{"compound": "AgAlSi3O8", "space_group": "P-1", "method": "DFT (r2SCAN)", "density of states effective mass for electrons [m₀]": 0.54, "conduction band effective density of states N_c at 300 K [per cm³]": 1e+19, "energy separation to the next conduction band [eV]": 2.04, "effective mass (holes) [m₀]": 22, "valence band DOS mass [m₀]": 15, "valence-band effective DOS at 300 K [per cm³]": 1.5e+21}
{"compound": "Fe3P2O10H2", "space_group": "P21/c", "method": "r²SCAN+U", "density of states effective mass for electrons [m₀]": 18, "conduction band effective density of states N_c at 300 K [per cm³]": 2e+21, "energy distance to the next-lowest conduction band with the same spin orientation [eV]": 0.01, "valence band DOS mass [m₀]": 21, "valence-band effective DOS at 300 K [per cm³]": 2.4e+21, "valence-band separation E_v1 − E_v2 within the VBM spin channel [eV]": 1.07}
{"compound": "NdPrO2S", "space_group": "P3m1", "method": "DFT (r2SCAN)", "density of states effective mass for electrons [m₀]": 1.0, "conduction band effective density of states N_c at 300 K [per cm³]": 2.7e+19, "energy separation to the next conduction band [eV]": 2.05, "effective mass (holes) [m₀]": 1.3, "valence band DOS mass [m₀]": 2.8, "valence-band effective DOS at 300 K [per cm³]": 1.2e+20}
{"compound": "Pa2OF8", "space_group": "C2/m", "method": "DFT (r2SCAN)", "density of states effective mass for electrons [m₀]": 10, "conduction band effective density of states N_c at 300 K [per cm³]": 7.9e+20, "energy separation to the next conduction band [eV]": 0.03, "effective mass (holes) [m₀]": 4.7, "valence band DOS mass [m₀]": 7.5, "valence-band effective DOS at 300 K [per cm³]": 5.1e+20}
{"compound": "BiPmO4", "space_group": "C2/c", "method": "DFT (r2SCAN)", "density of states effective mass for electrons [m₀]": 0.38, "conduction band effective density of states N_c at 300 K [per cm³]": 6e+18, "energy separation to the next conduction band [eV]": 1.27, "effective mass (holes) [m₀]": 4.0, "valence band DOS mass [m₀]": 4.2, "valence-band effective DOS at 300 K [per cm³]": 2.1e+20}
{"compound": "Rb3Nb(O2)4", "space_group": "I-42m", "method": "DFT (r2SCAN)", "density of states effective mass for electrons [m₀]": 2.7, "conduction band effective density of states N_c at 300 K [per cm³]": 1.1e+20, "energy separation to the next conduction band [eV]": 0.65, "effective mass (holes) [m₀]": 6.8, "valence band DOS mass [m₀]": 10, "valence-band effective DOS at 300 K [per cm³]": 7.9e+20}
{"compound": "Ti2Mn2O7", "space_group": "C2/m", "method": "r²SCAN+U", "density of states effective mass for electrons [m₀]": 1.2, "conduction band effective density of states N_c at 300 K [per cm³]": 3.5e+19, "energy distance to the next-lowest conduction band with the same spin orientation [eV]": 0.96, "separation between the spin-up and spin-down conduction band minima [eV]": 2.30, "effective mass (holes) [m₀]": 1.9, "valence band DOS mass [m₀]": 1.3}
{"compound": "BiSr2Cs2As", "space_group": "P4mm", "method": "r²SCAN+rVV10", "density of states effective mass for electrons [m₀]": 0.22, "conduction band effective density of states N_c at 300 K [per cm³]": 2.6e+18, "energy separation to the next conduction band [eV]": 0.42, "effective mass (holes) [m₀]": 1.5, "valence band DOS mass [m₀]": 3.9, "valence-band effective DOS at 300 K [per cm³]": 2e+20}
{"compound": "C11H7N", "space_group": "P21", "method": "r²SCAN+rVV10", "density of states effective mass for electrons [m₀]": 3.8, "conduction band effective density of states N_c at 300 K [per cm³]": 1.8e+20, "energy separation to the next conduction band [eV]": 0.00, "effective mass (holes) [m₀]": 3.0, "valence band DOS mass [m₀]": 4.9, "valence-band effective DOS at 300 K [per cm³]": 2.7e+20}
{"compound": "Cs2KCeBr6", "space_group": "Fm-3m", "method": "r²SCAN+U", "density of states effective mass for electrons [m₀]": 21, "conduction band effective density of states N_c at 300 K [per cm³]": 2.3e+21, "energy distance to the next-lowest conduction band with the same spin orientation [eV]": 0.00, "separation between the spin-up and spin-down conduction band minima [eV]": 0.86, "valence band DOS mass [m₀]": 20, "valence-band effective DOS at 300 K [per cm³]": 2.3e+21}
{"compound": "PuTlF4", "space_group": "P4/mmm", "method": "DFT (r2SCAN)", "density of states effective mass for electrons [m₀]": 17, "conduction band effective density of states N_c at 300 K [per cm³]": 1.7e+21, "energy distance to the next-lowest conduction band with the same spin orientation [eV]": 0.17, "valence band DOS mass [m₀]": 26, "valence-band effective DOS at 300 K [per cm³]": 3.2e+21, "valence-band separation E_v1 − E_v2 within the VBM spin channel [eV]": 0.03}
{"compound": "La2ZnMnO6", "space_group": "P21/c", "method": "r²SCAN+U", "density of states effective mass for electrons [m₀]": 3.3, "conduction band effective density of states N_c at 300 K [per cm³]": 1.5e+20, "energy distance to the next-lowest conduction band with the same spin orientation [eV]": 0.00, "effective mass (holes) [m₀]": 1.6, "valence band DOS mass [m₀]": 1.7, "valence-band effective DOS at 300 K [per cm³]": 5.7e+19}
{"compound": "CuGd2KSe4", "space_group": "Cmcm", "method": "r²SCAN+rVV10", "density of states effective mass for electrons [m₀]": 1.1, "conduction band effective density of states N_c at 300 K [per cm³]": 3e+19, "energy distance to the next-lowest conduction band with the same spin orientation [eV]": 0.00, "effective mass (holes) [m₀]": 0.82, "valence band DOS mass [m₀]": 1.1, "valence-band effective DOS at 300 K [per cm³]": 2.9e+19}
{"compound": "K2NiCr2Se6", "space_group": "C2/m", "method": "DFT (r2SCAN)", "density of states effective mass for electrons [m₀]": 6.7, "conduction band effective density of states N_c at 300 K [per cm³]": 4.4e+20, "energy distance to the next-lowest conduction band with the same spin orientation [eV]": 0.00, "effective mass (holes) [m₀]": 0.93, "valence band DOS mass [m₀]": 1.9, "valence-band effective DOS at 300 K [per cm³]": 6.4e+19}
{"compound": "C12H16Cl4N2O6Pt", "space_group": "P-1", "method": "r²SCAN+rVV10", "density of states effective mass for electrons [m₀]": 2.7, "conduction band effective density of states N_c at 300 K [per cm³]": 1.1e+20, "energy separation to the next conduction band [eV]": 0.33, "valence band DOS mass [m₀]": 23, "valence-band effective DOS at 300 K [per cm³]": 2.7e+21, "E(VB) − E(VB−1) [eV]": 0.04}
{"compound": "AcBe2CsF8", "space_group": "R-3", "method": "DFT (r2SCAN)", "density of states effective mass for electrons [m₀]": 0.54, "conduction band effective density of states N_c at 300 K [per cm³]": 1e+19, "energy separation to the next conduction band [eV]": 1.15, "effective mass (holes) [m₀]": 8.2, "valence band DOS mass [m₀]": 11, "valence-band effective DOS at 300 K [per cm³]": 8.7e+20}